Simulation summary

Calculations on niobium mononitride in I4_1md with mBJ yield a computed Eg^dir of 0.857 eV.
With revM06, we obtain for BaHN in Pnma a computed Eg^dir of 3.908 eV.
With r²SCAN, we obtain for ZnCd6S7 in R3m a computed Eg^dir of 1.591 eV.
With HSE06+D3(BJ), we obtain for ZnPI in Cmcm (remark: doubtful) a computed Eg^dir of 0.212 eV.
With HSE06, we obtain for K2CsBr3 in Immm a computed Eg^dir of 5.442 eV and a hole conductivity effective mass (directional harmonic mean) of 1.494 mₑ.
With SCAN, we obtain for Bi2SrO6 in P-31m (at a pressure of 6 GPa) a computed Eg^dir of 2.159 eV.
Calculations on LiClF6 in R-3 with HSE06 (remark: doubtful: it relaxed to a cell whose proportions differ from the given one's by over 8%) yield a computed Eg^dir of 4.495 eV and a hole conductivity effective mass (directional harmonic mean) of 3.883 mₑ.
Calculations on Mg2Ba2SeS3 in Pmm2 (under uniaxial strain of +1% in the [001] direction) with r²SCAN yield a computed Eg^dir of 2.571 eV.
With HSE06, we obtain for alpha-germanium(IV) nitride ((11-20)-plane biaxial strain: +1.2%) a computed Eg^dir of 3.729 eV.
With B3PW91, we obtain for TaIrGe in F-43m a computed Eg^dir of 2.894 eV.
With CAM-B3LYP, we obtain for Ga2InScN4 in P3m1 (at a pressure of 4.5 GPa) a computed Eg^dir of 5.317 eV.
With HSE06, we obtain for AlB2N3 in Imm2 a computed Eg^dir of 4.820 eV.